First-principles data

La2RuAgC (space group P4/mmm) was studied in r2SCAN, where its mean density of states in a window of roughly ±0.4 eV centred on E_F equals 0.494 states/eV per atom.